First-principles data

Within r2SCAN+rVV10//rev-vdW-DF2, the elementary step MoOF4* → MoOF3* + F* on O-covered Mo(110) with 10.7 preadsorbed O atoms per nm² (supercell area of 1.12 nm²) (remark: the same calculation in rev-vdW-DF2 missed its lab check on clean surfaces' barriers; the layer rearranges into a higher form than its reference, and a lower one may exist; the layer has a lower arrangement that the search missed) is found to have a reverse E_a relative to isolated adsorbed products of 1.37 eV.
Within r2SCAN+rVV10//rev-vdW-DF2, the reaction SiH3Cl* → SiH2Cl* + H* on Si-terminated IrSi(011) (axes b < a < c) precovered with 19.1 Ir per nm² (supercell area of 1.57 nm²) (remark: the same calculation in rev-vdW-DF2 missed its lab check on clean surfaces' barriers; an adsorbed state may be short-lived; the saddle is mainly another motion than the bond's breaking) is found to have a reverse E_a relative to isolated adsorbed products of 2.14 eV.
Rh(C2H4)2* ⟶ Rh(C2H4)* + C2H4* on Al/Rh-terminated RhAl(110) with an Al(CH3) areal density of 4.0 per nm² (supercell area of 1.01 nm²) was studied in optB88-vdW//rev-vdW-DF2 (remark: the same calculation in rev-vdW-DF2 missed its lab check on clean surfaces' barriers; the layer rearranges into a lower form than its reference), where its reverse E_a relative to isolated adsorbed products equals 1.58 eV.
Within r2SCAN+rVV10//rev-vdW-DF2, the reaction SiH2SiH2* → 2 SiH2* on Ni-terminated δ-Ni2Si(100) (axes b < a < c) precovered with 13.4 Si per nm² (supercell area of 1.05 nm²) (remark: the same calculation in rev-vdW-DF2 missed its lab check on clean surfaces' barriers; the barrier may be too high, as the path starts above the reactants' lowest state; the saddle has no imaginary mode on a rigid slab) is found to have a reverse E_a relative to isolated adsorbed products of 1.19 eV and a change in transition-state energy from the clean surface, with both energies relative to the gas of 2.13 eV.